formula & symmetry & case & method & remark & computed electronic band gap [eV] & experiment \\
\hline
ordered In$_{0.5}$Ga$_{0.5}$P$_{0.25}$Sb$_{0.75}$ & P3m1, trigonal & uniaxially strained by +0.8% along [0001] & r2SCAN meta-GGA & - & 0.0 & - \\
ordered In$_{0.5}$Ga$_{0.25}$Al$_{0.25}$P & P3m1, trigonal & at 6 GPa & DD-r²SCANH & - & 1.9 & In0.5Ga0.25Al0.25P (alloy, F-43m) at ambient pressure: band gap 2.25 eV (disordered alloy, at direct-indirect crossover composition) \\
ordered Ga$_{0.75}$Al$_{0.25}$As & R3m, rhombohedral & constrained to the Ga$_{3}$AlP$_{4}$ lattice & HSE06 hybrid DFT & - & 1.8 & Ga0.75Al0.25As (alloy, F-43m): band gap 1.81 eV (film, 300 K, direct, reflectivity) \\
BaCrF$_{6}$ & R$\bar{3}$m, rhombohedral & at 12 GPa & HSEsol & doubtful: the run may have ended in a false, metastable or unconverged electronic or spin state & 0.0 & - \\
Ba$_{2}$LaTaO$_{6}$ & C2/m, monoclinic & at 5 GPa & rev-vdW-DF2 & - & 3.7 & - \\
ZrMoS$_{4}$ & Pm, monoclinic & +3% biaxial strain in (001), no Poisson relaxation & r2SCAN meta-GGA & - & 0.0 & - \\
Ge$_{2}$Te$_{5}$ & C2/m, monoclinic & constrained to the Sn$_{2}$Te$_{5}$ lattice & DFT (PBEsol) & - & 0.0 & - \\
RbKSe & P4/nmm & - & AM05 & - & 1.9 & - \\
Ti3AuN2 & P63/mmc & - & HSE06 hybrid DFT & - & 0.0 & - \\
InSbS$_{2}$ & P4/mmm, tetragonal & - & PBEsol+D3(BJ) & - & 0.0 & - \\
ZrSSe & P3m1 & +2% biaxial strain in the (0001) plane & HSE06+D3(BJ) & - & 1.5 & ZrSSe (P-3m1): band gap 1.46 eV (single crystal, n-type, approximate) \\
BeZn$_{3}$SeS$_{3}$ & Pmm2, orthorhombic & - & HSE06 hybrid DFT & - & 3.5 & - \\
CuGePS & R3m, rhombohedral & constrained to the CuGePSe lattice & HSEsol & doubtful & 0.4 & - \\
CaLaSi$_{2}$ & Cmcm, orthorhombic & - & HISS & - & 0.0 & - \\
Te2Se & R3m & - & evGW@r²SCAN & - & 0.7 & - \\
Zn2SSe & P3m1 & +0.5% biaxial strain in the (0001) plane & WC & - & 1.3 & - \\